First-principles data

At the GGA-PBEsol level, Ag4AlGa3Te8 (space group P1) shows a formation energy of -0.20 eV per atom.
According to HSE, monoclinic ScVO₄ (scandium orthovanadate) (space group P2/c, no. 13) has a formation energy of -2.94 eV per atom.